DFT results

- monoclinic Ti3Ta2N4 (C2/m, no. 12), P = 4 GPa: DFT (PBEsol) volume 10.5 Å³ per atom
- orthorhombic Nb2MoIr3Co6 (Pmmm, no. 47), biaxial ε∥ = -1.2%, (001) plane: DFT (r2SCAN) (remark: doubtful) volume 12.7 Å³ per atom
- tetragonal Ta4V5 (I4/mmm, no. 139): PET-OMat-S (machine-learned potential) volume 15.7 Å³ per atom
- cubic Rb2NaNiF6 (Fm-3m, no. 225): SevenNet-0 (machine-learned potential) volume 15.5 Å³ per atom